Simulation summary

CsRb$_{3}$Se$_{6}$ [Cm, no. 8] | PBEsol | shortest distance from Rb to its first shell of neighbours 3.395 Å | longest distance from Rb to its first shell of neighbours 3.946 Å
RbFeTe$_{2}$ [C2/c, no. 15] | PBE | shortest distance from Rb to its first shell of neighbours 3.756 Å | longest distance from Rb to its first shell of neighbours 3.957 Å